According to r2SCAN, La2Ni2ZnGa3 (Cmmm, No. 65) has an interband part of Im ε(ω) at a photon energy of 3 eV of 10 and an interband part of Im ε(ω) at a photon energy of 5 eV of 8.5.
At the r2SCAN level, CaHf2Rh3 (P4/mmm) shows an absorption cross section per unit volume of a small sphere in water from 400 to 700 nm of 20 μm²/μm³ and an absorption cross section per unit volume of a small sphere in water from 700 to 1350 nm of 6.9 μm²/μm³.
At the r2SCAN level, MnAsSe (Pmn21, No. 31) shows a maximum ρλ over the transport axes of 40.8 ×10⁻¹⁶ Ω m².
According to r2SCAN+rVV10, KAcSiSe4 (P21/m, No. 11) has an electric field gradient Vzz at K of 0.74 ×10²¹ V/m², a η of the EFG at K of 0.70, a magnitude of the K quadrupole coupling constant of 1.08 MHz, a frequency of the uppermost K NQR line of 0.580 MHz, an electric field gradient Vzz at Ac of -17.5 ×10²¹ V/m² and a η of the EFG at Ac of 0.71.